Computed values

tetragonal La<sub>5</sub>SiTe<sub>4</sub> (I4/m, no. 87), (100) slab, 10.0 Å film
functional: MACE-MPA-0 (machine-learned potential)
surface energy σ: 0.72 J/m2

B2 CoSc, hafnium substitutional on scandium (HfSc), 1 in 16
functional: HSE06
remark: doubtful: the moment doesn't fit the electron count, so bands are partly filled on this k-mesh
theoretical energy gap between occupied and unoccupied states: 0.000 eV
total spin moment m<sub>s</sub> of the cell: 4.751 μB
largest atomic spin magnetic moment: 1.427 μB

hexagonal TiSiO<sub>4</sub> (P6<sub>3</sub>mc, no. 186)
functional: PBEsol
electron effective mass m*: 2.76 mₑ

orthorhombic scandium tantalum oxide (ScTaO<sub>4</sub>) (Pnc2, no. 30)
functional: r²SCAN
lattice parameter a: 5.158 angstrom
b: 4.789 angstrom
c lattice constant: 5.698 angstrom
theoretical density: 6.841 g/cm³
avg. NN distance r<sub>NN</sub>: 1.954 angstrom
average distance from Ta to its 6 nearest neighbors: 2.010 angstrom

WSTe (R3m), sheet, 2 layers
functional: PBEsol+D3(BJ)+SOC
remark: doubtful
valence band maximum below the vacuum level: 3.24 eV

monoclinic sodium indium phosphide (NaInP) (C2/m, no. 12), neutral phosphorus self-interstitial (P<sub>i</sub>), 36-atom cell
functional: r²SCAN
maximum host-atom displacement Δr<sub>max</sub>: 1.456 angstrom

tetragonal Mg<sub>2</sub>Pd intermetallic (I4/mcm, no. 140)
functional: PBEsol
formation energy: -0.52 eV per atom

FrICl2 (R-3m, no. 166)
functional: HSE06
theoretical E<sub>g</sub>^dir: 3.803 eV
m<sub>h</sub>* (harmonic average over directions): 1.703 mₑ